DFT results

HSE06 predicts that the tetragonal CuNiSc (110) surface (I4mm) (9.0 Å slab) has a work function φ of 3.60 eV.

PBEsol gives tellurium at the antimony position (TeSb) in orthorhombic LaGaSbBi (C2221) (doped with 25% tellurium) a calculated E_LUMO − E_HOMO of 0.000 eV.

HSE06 gives Hf3Zr3RuS (P1) (remark: doubtful: it includes the strain energy of another functional's geometry) a formation energy from the elements of -0.51 eV/atom.

PBEsol gives magnesium at the indium position (MgIn) in CsCl-type InPd (on 1 of 16 sublattice sites) a near-Fermi-level density of states (DOS, window half-width ≈ 0.4 eV) of 0.339 states/eV per atom.

PBEsol predicts that SnGe3Se3S (Amm2) has a V/N of 22.2 Å³/atom.

r2SCAN predicts that indium at the silicon position (InSi) (site 6 of 6) in orthorhombic Ge4Si3 (Imm2) (on 1 of 12 sublattice sites) has a substitutional energy of 0.77 eV.

PET-OMat-S (machine-learned potential) gives the trigonal WHfN (11-20) surface (P3m1) (6.2 Å slab) a surface energy σ of 2.13 J/m^2.

PBEsol gives the tetragonal IrRu2Hf3 (110) surface (P4/mmm) (9.2 Å slab) a surface energy σ of 2.14 J/m^2.